* α-cristobalite SiO2(101) with 4.9 single silanols per nm², band of the rock of CH3 bonded to Si (the highest in wavenumber of 3 such; 3 modes per cell) at the reacting site before the step O-SiMe3* + InMe3 → O-InMe2* + SiMe4 (earlier: SiMe3(NMe2) binds at O-H and loses NMe2 as HNMe2), 1.6 nm² cell: rev-vdW-DF2 (remark: not checked against measurements) out-of-plane IR intensity per cell 37 km/mol
* Si(001)-(2×1) surface terminated with hydrogen except at the reaction site, band of the antisymmetric Si-C stretch of C bonded to four Si (mixed with the rock of SiH3 bonded to C; the higher in wavenumber of 2 such; 2 modes per cell) at the reacting site after the step Si2H6(g) → SiH3* + SiH3* (at the two atoms of one dimer (bare Si and bare C)), 2.4 nm² supercell: DFT-PBEsol (remark: not checked against measurements; the product may have lower forms) out-of-plane IR intensity per cell 8.0 km/mol
* a-HfO2 (6.7 OH/nm²), band of the bend of OH bonded to two Hf (mixed with the symmetric Hf-O stretch of OH bonded to two Hf; the 6th highest in wavenumber of 6 such; 2 modes per cell), 1.2 nm² supercell: rev-vdW-DF2 (remark: not checked against measurements; one small patch, and a learned potential made the glass; less sure, as it couples to atoms that were held) out-of-plane IR intensity per cell 19 km/mol
* a-InGaZnO4 (6.9 OH/nm²), band of the bend of OH bonded to Ga and Ti (the lower in wavenumber of 2 such; one mode per cell) at the reacting site after the step O-H* + TiCl4 → O-TiCl3* + HCl, 1.2 nm² supercell: DFT-PBEsol (remark: not checked against measurements; one small patch, and a learned potential made the glass; the product may have lower forms; rough, from few k-points) infrared band strength per cell, summed over the two in-plane axes 64 km/mol